Compound  Symmetry  Case  Theory  Remark  Result
monoclinic Ru3Co3Ni2Al4  P2/m  -  PBEsol+DMFT  -  largest long-lived d-shell local moment in the paramagnetic state 0.408 Bohr magnetons; largest instantaneous d-shell magnetic moment 1.463 Bohr magnetons; quasiparticle mass enhancement 1.534
CrGe2F6  P-1  neutral Cr vacancy, 36-atom cell  PBEsol+DMFT  -  largest long-lived d-shell local moment in the paramagnetic state 3.941 Bohr magnetons; largest instantaneous d-shell magnetic moment 3.973 Bohr magnetons
isoferroplatinum (FePt3)  -  Pt-site Li, 1 in 24  PBEsol+DMFT  not the ground state  largest long-lived d-shell local moment in the paramagnetic state 2.871 Bohr magnetons; largest instantaneous d-shell magnetic moment 3.019 Bohr magnetons
cubic NbMnRuIr  F-43m  neutral Ir on the Ru site, 32-atom cell  PBEsol+DMFT  -  largest long-lived d-shell local moment in the paramagnetic state 3.909 Bohr magnetons; largest instantaneous d-shell magnetic moment 4.016 Bohr magnetons